| formula | symmetry | system | method | result |
|---|---|---|---|---|
| normal spinel MgAl2O4 | - | (110) slab, top layer a half layer of Al, then O | r²SCAN | outward displacement of the outermost Al atoms relative to the slab centre -0.35 Å |
| Tl2TiO3 | Pnma, No. 62 | (101) slab, top layer Tl, then Tl and O | r²SCAN | outward displacement of the outermost Tl atoms relative to the slab centre 0.02 Å |
| Sr3Al2As4 | C2/c, No. 15 | (110) slab, top layer Sr, then As | r²SCAN+rVV10 | outward displacement of the outermost Sr atoms relative to the slab centre -0.18 Å |
| Ba3Hf2S7 | I4/mmm | (001) surface, ending in S over Ba | r²SCAN+rVV10 | outward displacement of the outermost S atoms relative to the slab centre 0.01 Å |